* EuSO4 (space group I4_1/a): r²SCAN largest atomic moment 6.82 μB, magnetisation 1.07 T, lead of parallel spins over the best other order 1 meV per magnetic atom
* η-carbide Mo3Mn3C: r²SCAN largest atomic moment 3.09 μB, magnetisation 0.37 T, size of the spin polarisation at Fermi level 14 %
* LiMn5Ge2 (space group I-42d): GGA-PBE largest atomic moment 2.81 μB, magnetisation 0.24 T, size of the spin polarisation at Fermi level 100 %
* Cs2Rb2V3F10 (space group I4/mmm): r²SCAN+U largest atomic moment 2.31 μB, magnetisation 0.00 T, lead of parallel spins over the best other order -24 meV per magnetic atom
* Ca3Co3Fe2O12 (space group Ia-3d): r²SCAN+U largest atomic moment 3.83 μB, magnetisation 0.25 T, lead of parallel spins over the best other order -307 meV per magnetic atom
* CoSc4Cl5 (space group C2/m): r²SCAN largest atomic moment 0.71 μB, magnetisation 0.00 T, lead of parallel spins over the best other order -98 meV per magnetic atom
* NiMn(CO3)2 (space group R-3): r²SCAN+U largest atomic moment 4.31 μB, magnetisation 0.36 T, lead of parallel spins over the best other order -10 meV per magnetic atom
* Li2MnTeO6 (space group P-31c): r²SCAN+rVV10 largest atomic moment 2.46 μB, magnetisation 0.00 T, lead of parallel spins over the best other order -6 meV per magnetic atom
* Ti3Pt3Al2 (space group R-3m): r²SCAN largest atomic moment 0.64 μB, magnetisation 0.24 T, size of the spin polarisation at Fermi level 52 %, lead of parallel spins over the best other order 10 meV per magnetic atom
* CsFe2AuO5 (space group Pmma): r²SCAN+U largest atomic moment 3.59 μB, magnetisation 0.00 T, lead of parallel spins over the best other order -336 meV per magnetic atom
* RbMn4AsS3 (space group I4mm): r²SCAN+rVV10 largest atomic moment 3.94 μB, magnetisation 0.00 T, lead of parallel spins over the best other order -385 meV per magnetic atom
* FePS (space group P2_13): GGA-PBE largest atomic moment 0.96 μB, magnetisation 0.28 T, size of the spin polarisation at Fermi level 100 %, lead of parallel spins over the best other order 16 meV per magnetic atom